Crystal; Space group; System; Functional; Remark; Electron band mass [mₑ]; expt.
CsRbCd₂F₆; Fm3̄m, cubic; -; mBJ; -; 0.55; -
NaHSeO₄; P2₁/c, monoclinic; -; LAK; -; 0.56; -
ordered Hf₀.₂₅Zr₀.₇₅O₂; Pmmm, orthorhombic; using the HfTi₃O₈ cell parameters; vdW-DF-C09; doubtful; 0.67; -
SnGe₃Si₂N₈; Pm, monoclinic; +6.75% [001]/[010] shear strain; PBEsol; -; 0.30; -
β-CrPO₄; -; +3% (001) biaxial strain; PBEsol; not the ground state; 1.13; -
AgScO₂; P3m1, trigonal; -; LDA; -; 0.42; -
ordered CuCl₀.₇₅Br₀.₂₅; P3m1, trigonal; -; PBEsol; -; 0.18; -
ScBa2NbO6; P4/mmm; +1.5% biaxial strain in the (001) plane; PBE; doubtful; 0.47; -
K₂WO₄; C2/m, monoclinic; +0.8% (001) biaxial strain; PBEsol; -; 0.58; -
Al3InP4; P-43m; -0.5% biaxial strain in the (001) plane; PBE+D3; -; 0.48; -
CuGaSSe; Cc, monoclinic; +1.2% (100) biaxial strain; PBE; doubtful: the gap is so narrow that the bands may be inverted; 0.07; -
HfS₂; P6₃mc, hexagonal; -; PBE; -; 0.59; -
ordered Ge₀.₅Si₀.₅O₂; C2, monoclinic; -0.8% (001) biaxial strain; PBE; -; 0.59; -
HgZn₃S₂Se₂; Amm2, orthorhombic; (010) plane strained biaxially by +2%, remaining dimensions unchanged; WC; -; 0.07; -
AlB₃P₄; P4̄3m, cubic; +3% axial strain in the [111] direction; PW91; -; 0.37; -
InAl₃P₂As₂; R3m, rhombohedral; at p = 4 GPa; PBEsol; -; 0.32; -
columbite TiO₂; -; (010) plane strained biaxially by +3%, remaining dimensions unchanged; mBJ; doubtful; 2.46; unstrained TiO2 (anatase, I41/amd): electron mass = 1 m_e (smallest effective mass, slightly oxygen-deficient)
ZrSiC₂; P3m1, trigonal; (0001) plane strained biaxially by +1.6%, remaining dimensions unchanged; r²SCAN; -; 0.78; -
ordered W₀.₂₅Mo₀.₇₅O₃; -; nanosheet, ε_biax = -2% in plane; LDA; -; 0.38; -
MgSb₂O₆; Cmmm, orthorhombic; -; PBE+D3(BJ); -; 0.22; -
BaSrTi₂O₆; Fm3̄m, cubic; -; rSCAN; -; 0.62; -
AlTaO₄; Cmc2₁, orthorhombic; +0.75% (001) biaxial strain; PBEsol; doubtful; 2.19; -
Pb₂ZrTiO₆; P4/mmm, tetragonal; -; PBE; doubtful; 0.80; -
14H-SiC; P3m1; +3% biaxial strain in the (10-10) plane; GFN1-xTB (tight binding); -; 0.65; unstrained SiC (phase not stated): electron mass = 0.6 m_e (mean value)
NaCl-type LiI; -; -; r²SCAN; -; 0.56; -
Na₂ClF; P4/mmm, tetragonal; -; PBEsol; -; 0.47; -
KBiSn₂O₆; Amm2, orthorhombic; -; LDA; -; 0.30; -
Sc₂YInO₆; Cm, monoclinic; -; LDA; -; 0.56; -
YSc₂F₉; Cmmm, orthorhombic; -; PBE; doubtful; 2.46; -
GaAl5N6; Pm; -; r²SCAN; doubtful; 0.38; -
RbAgO; P4/nmm, tetragonal; using the RbKO cell parameters; PBEsol; -; 0.53; -
GaAl₂N₃; P3m1, trigonal; uniaxial strain ∥ [0001]: +3%, transverse dimensions constant; r²SCAN+D3(BJ); -; 0.25; -